Calculated properties

At the PET-OMAD-S (machine-learned potential) level, ordered W0.5Mo0.5N (P3m1) shows a formation energy of -0.52 eV/atom.
According to SevenNet-l3i5 (machine-learned potential), ordered CoGe0.125Si0.875 (R3) has a formation energy of -0.58 eV/atom.
At the DFT-LDA level, C2NbSi (Cm) shows a formation energy of 0.05 eV/atom.
At the DFT-LDA level, ordered W0.5Mo0.5S2 (P2/m) shows a formation energy of -0.86 eV/atom.
According to DFT (PBE), RuNiAl2 (P4/mmm) has a formation energy of -0.70 eV/atom.
At the MACE-MPA-0 (machine-learned potential) level, cesium lead bromide (Amm2) shows a formation energy of -1.47 eV/atom.
According to PET-MAD-S 1.6 (machine-learned potential), AlRuN2 (R-3m) has a formation energy of -0.39 eV/atom.
At the LAK level, CGe3Sn4 (P-43m) (remark: doubtful: it includes the strain energy of another functional's geometry) shows a formation energy of 0.44 eV/atom.
At the PBE+U level, CaCsF6Mn (Imma) shows a formation energy of -3.38 eV/atom.
According to PET-OMat-S (machine-learned potential), Al6Ni2Ti3V (P2/m) has a formation energy of -0.43 eV/atom.
At the vdW-DF level, As4Ga3In3Sb2 (Pm) shows a formation energy of -0.23 eV/atom.
According to WC, ordered W0.75Mo0.25O3 (P4/mmm) (remark: doubtful: it includes the strain energy of another functional's geometry) has a formation energy of -2.08 eV/atom.